compound & symmetry & system & theory & remark & result & experiment \\
\hline
BiSb3Te6 & Cm & Pm on Bi's site, in the growth that favours it most & r2SCAN+rVV10 with HSE06 band edges & - & defect formation energy at the valence band maximum (q = 0) 0.75 eV & - \\
Mg$_2$TaN$_3$ & C2/m & (131) facet, Mg$_2$TaN$_3$ termination above Mg$_2$TaN$_3$ & r2SCAN & - & surface energy σ 1.27 J/m^2 & - \\
AlN & F$\bar{4}$3m & nitrogen vacancy ($\mathrm{V_{N}}$) & DD-RSH-CAM & - & (2+/3+) defect level above the top of the valence band 1.25 eV; (2+/3+) defect level below the bottom of the conduction band 4.32 eV; (1+/2+) defect level above the top of the valence band 1.66 eV; (1+/2+) defect level below the bottom of the conduction band 3.91 eV; (0/1+) defect level above the top of the valence band 4.80 eV; (0/1+) defect level below the bottom of the conduction band 0.77 eV & - \\
double perovskite La2ZnIrO6 & - & - & r2SCAN & - & magnetization M 0.10 μ_B/atom & - \\
calcium ferrite-type MgAl2O4 & Pnma & Mg vacancy, in the growth that favours it most & r2SCAN with HSE06 band edges & further charges may be stable & formation energy with the Fermi level at midgap -1.61 eV & - \\
ferroelectric orthorhombic ZrO$_2$ & - & platinum on the zirconium site ($\mathrm{Pt_{Zr}}$) & r2SCAN with HSE06 band edges & - & emission bandwidth at 300 K for hole capture by a center of charge -1 0.70 eV & - \\
β-Si$_3$N$_4$ & - & boron on the silicon site paired with phosphorus on the silicon site ($\mathrm{B_{Si}}$–$\mathrm{P_{Si}}$) & HSE06 & - & magnetic moment (q = +1) 1 μ_B; magnetic moment (q = 0) 0 μ_B; magnetic moment (q = -2) 0 μ_B & - \\
Cu$_2$ZnSnSeS$_3$ & P1 & sulfur vacancy ($\mathrm{V_{S}}$), 1a site at x = 0.34, y = 0.38, z = 0.23, growth conditions giving the lowest defect formation energy & r2SCAN with HSE06 band edges & further charges may be stable & formation energy with the Fermi level at midgap 1.26 eV & - \\
1T-ZrS$_2$ & P$\bar{3}$m1 & chlorine on the sulfur site ($\mathrm{Cl_{S}}$), defect formation energy minimized over growth conditions & r2SCAN+rVV10 with HSE06 band edges & further charges may be stable & formation energy with the Fermi level at midgap -0.33 eV & - \\
double perovskite Sr$_2$YTaO$_6$ & - & nickel on the tantalum site ($\mathrm{Ni_{Ta}}$) & r2SCAN with HSE06 band edges & - & (3-/2-) defect level above the top of the valence band 3.19 eV; (3-/2-) defect level below the bottom of the conduction band 2.28 eV & - \\
B2 NiAl & Pm$\bar{3}$m & dilute Cu impurity & r2SCAN & it replaces Ni; with a chemical potential of -0.83 eV for the replaced atom & enthalpy of dissolution of the solute from its elemental form -0.07 eV & - \\
RhH & Fm$\bar{3}$m & (111) facet, a half-occupied layer of H termination above Rh & r2SCAN & - & workfunction 5.27 eV & - \\
α-Al2O3 & R-3c & La on Al's site next to Si on Al's site & r2SCAN & - & association energy (> 0 is attractive) for $\mathrm{La_{Al}}^{2+}$ + $\mathrm{Si_{Al}}^{1+}$ → ($\mathrm{La_{Al}}$–$\mathrm{Si_{Al}}$)$^{3+}$ -0.48 eV; association energy (> 0 is attractive) for $\mathrm{La_{Al}}^{1+}$ + $\mathrm{Si_{Al}}^{1+}$ → ($\mathrm{La_{Al}}$–$\mathrm{Si_{Al}}$)$^{2+}$ -0.13 eV; association energy (> 0 is attractive) for $\mathrm{La_{Al}}^{0}$ + $\mathrm{Si_{Al}}^{1+}$ → ($\mathrm{La_{Al}}$–$\mathrm{Si_{Al}}$)$^{1+}$ 0.24 eV; association energy (> 0 is attractive) for $\mathrm{La_{Al}}^{0}$ + $\mathrm{Si_{Al}}^{1-}$ → ($\mathrm{La_{Al}}$–$\mathrm{Si_{Al}}$)$^{1-}$ 0.49 eV & - \\
Ta$_9$VO$_{25}$ & I$\bar{4}$ & silicon on the vanadium site ($\mathrm{Si_{V}}$) & r2SCAN with HSE06 band edges & further charges may be stable & (1-/0) defect level above the top of the valence band 0.96 eV; (1-/0) defect level below the bottom of the conduction band 3.09 eV & - \\
diamond-cubic Ge & Fd$\bar{3}$m & potassium in an interstitial position ($\mathrm{K_{i}}$), defect formation energy minimized over growth conditions & r2SCAN with HSE06 band edges & - & defect formation energy at the valence band maximum (q = +1) 3.61 eV; defect formation energy at the valence band maximum (q = 0) 4.37 eV & - \\
MgTiIrAl & F$\bar{4}$3m & (100) facet, a half-occupied layer of TiAl termination above MgIr & r2SCAN & - & workfunction 3.73 eV & - \\
YZnAsO & P4/nmm & magnesium on the yttrium site ($\mathrm{Mg_{Y}}$) & r2SCAN with HSE06 band edges & - & (1-/0) defect level above the top of the valence band 0.01 eV; (1-/0) defect level below the bottom of the conduction band 1.79 eV & - \\
Y$_2$Pd$_2$Cu$_{15}$ & R$\bar{3}$m & neutral copper vacancy ($\mathrm{V_{Cu}}$), Wyckoff position 18f (0.3, 0, 0), in the Cu-rich limit & r2SCAN & - & ΔE$_f$ 0.94 eV & - \\
Sr$_2$InIrO$_6$ & P2$_1$/c & (011) facet, O termination above Sr, from the bulk band edges & HSE06 & - & electron affinity χ 3.93 eV & - \\
Ti$_5$N$_2$ & C2/c & (301) facet, Ti$_{0.5}$N$_{0.5}$ (out of Ti$_3$N$_2$) termination above a half-occupied layer of Ti, a half-occupied layer of Ti, Ti$_{2.5}$N$_{1.5}$ (out of Ti$_3$N$_2$) and Ti & r2SCAN & - & surface energy σ 2.66 J/m^2 & - \\
ZrMo$_2$O$_8$ & P$\bar{3}$m1 & - & r2SCAN+rVV10 & - & energy above the convex hull 33 meV per atom; cohesive energy E$_c$ 6.24 eV per atom; density 4.07 g/cm³ & ZrMo2O8 (phase not stated): density 3.9 g/cm³ \\
hcp Cd & - & (10$\bar{1}$0) facet, Cd termination above Cd & r2SCAN & - & mean in-plane tensile surface stress 2.4 N/m & - \\
Cd5SeS4 & R3m & Fe on Cd's site, site 3a at 0 0 0, in the growth that favours it most & r2SCAN+rVV10 with HSE06 band edges & - & defect formation energy at the valence band maximum (q = +1) -0.60 eV; defect formation energy at the valence band maximum (q = 0) 0.30 eV; defect formation energy at the valence band maximum (q = -1) 2.66 eV & - \\
ZnSi(As$_{0.375}$P$_{0.625}$)$_2$ & I$\bar{4}$2d & disordered solid solution & HSE06 & - & E$_c$(k ≈ (0.07, 0, 1)) − E$_{VBM}$ 2.02 eV & - \\
Te$_2$Se & R3m & (11$\bar{2}$0) facet, a half-occupied layer of Te$_2$Se termination above Te$_2$Se, from the bulk band edges & HSE06 & - & ionization energy 5.47 eV & - \\
ZnBeTe$_2$ & Pmn2$_1$ & holmium on the zinc site ($\mathrm{Ho_{Zn}}$) & HSE06 & 4f levels left out & (1-/1+) defect level above the top of the valence band 1.72 eV; (1-/1+) defect level below the bottom of the conduction band 0.86 eV; (2-/1-) defect level above the top of the valence band 2.51 eV; (2-/1-) defect level below the bottom of the conduction band 0.06 eV & - \\
anticotunnite Mg$_2$Si & - & (001) facet, Mg termination above Si & r2SCAN & - & workfunction 3.66 eV & - \\
Na2Li(NH2)3 & P42/m & Mg on Li's site, in equilibrium with the phases into which the crystal would decompose & r2SCAN with HSE06 band edges & - & defect formation energy at the valence band maximum (q = +1) -2.70 eV; defect formation energy at the valence band maximum (q = 0) 1.26 eV & - \\
cubic ZnTe & - & nitrogen on the tellurium site paired with nitrogen on the tellurium site ($\mathrm{N_{Te}}$–$\mathrm{N_{Te}}$) & HSE06 & a lower state of N_Te–N_Te(-1) may be missing & association energy (> 0 is attractive) for neutral pair from neutral constituents -0.12 eV & - \\
TbZnSn & P6$_3$/mmc & (0001) facet, a half-occupied layer of Tb termination above Sn & r2SCAN & - & mean in-plane tensile surface stress -0.4 N/m & - \\
BaSr$_2$Pd & Cmcm & - & r2SCAN+rVV10 & - & layer thickness between outermost atomic planes 4.60 Å; d$_{interlayer}$ (bulk) 7.16 Å; minimum interlayer atom–atom distance 4.43 Å & - \\
chalcopyrite In$_{0.5}$Ga$_{0.5}$As & - & (101) facet, a half-occupied layer of As termination above Ga & r2SCAN+rVV10 & - & surface energy σ 1.05 J/m^2 & - \\